Computed values

At the HSE06 level, a (101) film of Rh5Zn (about 10 Å thick ({331} on the underlying cubic axes), with Ir for the outermost Rh) shows a density of states within about 0.2 eV of the Fermi energy of 0.799 states/eV per atom. According to PBEsol, the BaAgGaGe2(100) surface in I-4m2 (thickness t = 9.2 Å) has a density of states within about 0.2 eV of the Fermi energy of 0.425 states/eV per atom.